Compound, Case, Functional, Remark, "G_rel of the reactant complex (RC) at 25 °C, with the infinitely separated reactants set to zero [kJ/mol]", "First transition-state free energy with respect to infinitely separated reactants (silicon–fluorine bond formation and hydrogen transfer, 25 °C) [kJ/mol]", Gibbs free energy of the intermediate (adduct) relative to the separated reactants at 25 °C [kJ/mol], "ΔG‡ of the second TS (Si–O scission with H transfer, 25 °C) measured from the separated reactants [kJ/mol]", ΔG(separated reactants → product complex) at 25 °C [kJ/mol]
Si–O bond cleavage in Si(OH)2F-OSi(OH)3 (a cluster model of SiO2) by HF in aqueous solution, "no additional explicit waters, 1 M etchant, associative pathway", ωB97M-V/SMD//B3LYP-D4, this method missed its lab check, 4.2, 90.9, 0.1, 95.1, -6.9